Calculated properties

r²SCAN predicts that ZnBeS2 in R3m, no. 160 has a bulk modulus of 86 GPa.
r2SCAN+rVV10 gives K2Se3 in Cmc2_1, no. 36 a bulk modulus of 20 GPa.
r2SCAN+U predicts that BaHo2NiO5 in Immm, no. 71 has a bulk modulus of 150 GPa.
r²SCAN gives Sr2PdRhN2 in Pmmm, no. 47 a bulk modulus of 101 GPa.
r²SCAN predicts that Zr3IrN in Cmcm, no. 63 has a bulk modulus of 184 GPa.
r²SCAN gives Ca2Rh4AlSi3 in P-4m2, no. 115 a bulk modulus of 138 GPa.
r²SCAN predicts that SrAg2In in P63/mmc has a bulk modulus of 38 GPa.
r²SCAN gives Bi3AuO6 in P2/m, no. 10 a bulk modulus of 89 GPa.
r2SCAN+rVV10 gives BaHf4S8 in R-3m, no. 166 a bulk modulus of 45 GPa.
r2SCAN+U predicts that AgNiF3 in Cmcm, no. 63 has a bulk modulus of 91 GPa.
r²SCAN predicts that Hf3Pt3Sb4 in I-43d, no. 220 has a bulk modulus of 142 GPa.
r2SCAN+rVV10 gives Ba12RhPt5 in C2/m, no. 12 a bulk modulus of 15 GPa.
r²SCAN gives Ti2CrIr2AuAl2 in P-4m2, no. 115 a bulk modulus of 190 GPa.
r²SCAN gives Sr8Cr3N8 in C2/m, no. 12 a bulk modulus of 63 GPa.
r²SCAN gives Mg3IrO6 in R-3, no. 148 a bulk modulus of 144 GPa.
r²SCAN gives HfPt2Zn3 in P6/mmm, no. 191 a bulk modulus of 172 GPa.